Calculated properties

formula & case & theory & remark & frozen-geometry removal energy E$_{rem}$ of neutral SiF [eV] \\
\hline
hydrogen-terminated silicon (100)-(2×1) with singly capped dimer atoms and 1.7 × 10¹⁴ cm⁻² of fluorine in place of hydrogen & recoil ejection of SiF from the surface, surface-normal impulse toward the vacuum on all of SiF, linked to the slab by 3 Si–Si bonds, its Si located 1.51 Å below the uppermost atom, 1.18 nm² cell at 0 K & DFT (r2SCAN) & this method missed its lab check on differences between elements' cohesive energies & 6.41 \\